Calculated properties

Crystal & Symmetry & Theory & Result & experiment \\
\hline
strontium scandate & Fd3̄m, cubic & r2SCAN & D_calc 4.05 g/cm^3; ΔE vs. competing phases 63 meV atom⁻¹; cohesive energy (E_coh) 6.62 eV per atom & SrSc2O4 (Pnma): density 4.59 g/cm³ \\
Ta₄CN₃ & P6₃/mmc, hexagonal & r2SCAN & D_calc 14.83 g/cm^3; ΔE vs. competing phases 77 meV atom⁻¹; cohesive energy (E_coh) 7.84 eV per atom; density of states at the Fermi level 0.24 per eV per atom & - \\